Simulation summary

Calculations on orthorhombic Mg3Fr2S4 in No. 72 with r²SCAN+rVV10 yield a dNN(Mg–S) of 2.43 Å and a dNN(Fr–S) of 3.64 Å.
With DFT-r2SCAN, we obtain for tetragonal PtBa3O5 in No. 127 a dNN(Pt–O) of 1.93 Å and a dNN(Ba–O) of 2.62 Å.
Calculations on triclinic LiPuO6As in No. 2 with DFT-r2SCAN yield a single-crystal elastic constant C11 of 72.1 GPa, a single-crystal elastic constant C12 of 34.0 GPa, a single-crystal elastic constant C13 of 50.8 GPa, a single-crystal elastic constant C22 of 67.4 GPa, a single-crystal elastic constant C23 of 51.1 GPa and a single-crystal elastic constant C33 of 113 GPa.
Calculations on MgNi6Ga6 in Immm with DFT-r2SCAN yield a (ρλ)_max (worst transport axis) of 23.7 ×10⁻¹⁶ Ω m² and a transport spin polarisation of -1 %.
With DFT-r2SCAN, we obtain for hexagonal trisodium phosphide in No. 185 a number of electrons in occupied 3p states per P atom of 4.8 and an occupied P 3p band centre relative to the VBM of -0.81 eV.
Calculations on monoclinic TcLiF5 in No. 15 with r²SCAN shifted to the HSE06 gap yield an E_onset (direct absorption, α = 1/μm) of 4.43 eV, a calculated absorption onset relative to the band gap of 0.80 eV, an E_onset (direct absorption, α = 10/μm) of 4.49 eV, a 589 nm absorption coefficient due to k-conserving transitions of 0.00 per μm and a photovoltaic efficiency limit of a 0.5 μm film from direct optical transitions of 0.0 %.
Calculations on cubic AlGaScY in No. 216 with DFT-r2SCAN yield a real permittivity ε′ at 633 nm of -0.39 and an imaginary part of the dielectric constant at a wavelength of 633 nm of 28.
With DFT-r2SCAN, we obtain for monoclinic RhCaSr2O6 in No. 14 an electron density-of-states effective mass of 1.6 m₀, an effective conduction band density of states (300 K) of 4.9e+19 cm^-3, an energy separation to the next conduction band of the same spin of 0.30 eV, a hole effective mass mh* of 6.5 m₀, a m*_DOS,h of 5.8 m₀ and a NV (300 K) of 3.5e+20 cm^-3.
With r²SCAN+rVV10, we obtain for tetragonal Bi2Ag6Ba in No. 123 a position of the reflectivity dip of 670 nm and a reflectance R(λ_dip) of 45 %.
With DFT-r2SCAN, we obtain for Hf2ZrNi4As4 in Pm a bulk modulus B0 of 149 GPa.
With DFT-r2SCAN, we obtain for rock-salt TiN in Fm-3m a real permittivity ε′ at 633 nm of -9.2 and an imaginary part of the dielectric constant at a wavelength of 633 nm of 2.4.
With DFT-r2SCAN, we obtain for tetragonal PtTi2ScN in No. 140 a number of electrons in occupied 3d states per Sc atom of 1.8, an occupied Sc 3d band centre relative to EF of -2.79 eV, a number of electrons in occupied 3d states per Ti atom of 2.7, an occupied Ti 3d band centre relative to EF of -2.29 eV, a number of electrons in occupied 5d states per Pt atom of 8.9 and an occupied Pt 5d band centre relative to EF of -3.98 eV.
With DFT-r2SCAN, we obtain for monoclinic Cu5Pt3 in No. 12 a Pt 5d PDOS at EF (states/eV/Pt atom) of 0.59 and a Cu 3d PDOS at EF (states/eV/Cu atom) of 0.22.
Calculations on tetragonal SnIn4Zn3Sr2 in No. 115 with DFT-r2SCAN yield a number of electrons in occupied 3d states per Zn atom of 10, an occupied Zn 3d band centre relative to EF of -7.57 eV, a number of electrons in occupied 5s states per In atom of 1.4, an occupied In 5s band centre relative to EF of -5.68 eV, a number of electrons in occupied 5p states per In atom of 2.8 and an occupied In 5p band centre relative to EF of -2.64 eV.
Calculations on Ba5MgAg2 in I4/mcm with DFT-r2SCAN yield a m(Mg) of 0.19 μ_B.
Calculations on orthorhombic La2NCl2F in No. 72 with DFT-r2SCAN yield a mean Bader atomic volume of lanthanum of 20.0 Å³, a mean Bader atomic volume of nitrogen of 14.2 Å³, a mean Bader atomic volume of chlorine of 27.7 Å³ and a mean Bader atomic volume of fluorine of 12.7 Å³.